Calculated properties

| Compound | Symmetry | Method | Result | observed |
|---|---|---|---|---|
| ScMg₂Al | Pmmm | DFT-r2SCAN | theoretical density 2.44 g/cc; E_hull (compound itself excluded from the hull) 39 meV/atom; atomization energy per atom 2.96 eV/atom; density of states at the Fermi level 0.43 per eV per atom | - |
| ErNiIr | Imma | DFT-r2SCAN | theoretical density 14.45 g/cc; E_hull (compound itself excluded from the hull) -13 meV/atom; density of states at the Fermi level 0.83 per eV per atom | - |
| Ag₂CdSiTe₃Se | P1 | DFT-r2SCAN | theoretical density 5.65 g/cc; E_hull (compound itself excluded from the hull) 28 meV/atom; atomization energy per atom 2.88 eV/atom | - |
| Nb₂GeC MAX phase | P6₃/mmc | DFT-PBEsol | theoretical density 7.99 g/cc; E_hull (compound itself excluded from the hull) -10 meV/atom; density of states at the Fermi level 0.41 per eV per atom | density = 7.7 g/cm³ (theoretical density from lattice parameters) |
| scheelite HfGeO₄ | - | DFT-r2SCAN | theoretical density 8.45 g/cc; E_hull (compound itself excluded from the hull) -14 meV/atom; atomization energy per atom 6.42 eV/atom | - |
| YRuGa3 | Pm-3m | DFT-r2SCAN | theoretical density 7.63 g/cc; E_hull (compound itself excluded from the hull) 12 meV/atom; atomization energy per atom 4.42 eV/atom; density of states at the Fermi level 0.33 per eV per atom | - |
| CaTaO₂N | Pna2₁ | DFT-r2SCAN | theoretical density 7.21 g/cc; E_hull (compound itself excluded from the hull) 41 meV/atom; atomization energy per atom 6.73 eV/atom | - |
| monoclinic perovskite BiScO₃ | - | DFT-r2SCAN | theoretical density 7.29 g/cc; E_hull (compound itself excluded from the hull) 25 meV/atom; atomization energy per atom 5.49 eV/atom | - |
| Sr3CaIr2O9 | P21/c | DFT-r2SCAN | theoretical density 6.98 g/cc; E_hull (compound itself excluded from the hull) 6 meV/atom; atomization energy per atom 5.34 eV/atom; density of states at the Fermi level 0.18 per eV per atom | - |
| BiCuOS | P4/nmm | r2SCAN+rVV10 | theoretical density 8.42 g/cc; E_hull (compound itself excluded from the hull) -32 meV/atom; atomization energy per atom 3.96 eV/atom | - |
| Ag3Sb4Te8 | P2/m | r2SCAN+rVV10 | theoretical density 6.41 g/cc; E_hull (compound itself excluded from the hull) 218 meV/atom; atomization energy per atom 2.61 eV/atom; density of states at the Fermi level 0.28 per eV per atom | - |
| ordered Cd₀.₂₅Zn₀.₇₅Se | P-43m | r2SCAN+rVV10 | theoretical density 5.44 g/cc; E_hull (compound itself excluded from the hull) 14 meV/atom; atomization energy per atom 2.94 eV/atom | - |
| YP5 | P21/m | DFT-r2SCAN | theoretical density 3.30 g/cc; atomization energy per atom 4.16 eV/atom | - |
| PrPdPb | P-62m | DFT-r2SCAN | theoretical density 10.29 g/cc; E_hull (compound itself excluded from the hull) -71 meV/atom; density of states at the Fermi level 0.37 per eV per atom | - |
| Sr3Rh(CN)3 | P63/m | DFT-r2SCAN | theoretical density 3.98 g/cc; E_hull (compound itself excluded from the hull) -46 meV/atom; atomization energy per atom 5.53 eV/atom | - |
| TaTc | Pm-3m | DFT-r2SCAN | theoretical density 14.54 g/cc; E_hull (compound itself excluded from the hull) -182 meV/atom; atomization energy per atom 7.66 eV/atom; density of states at the Fermi level 0.21 per eV per atom | - |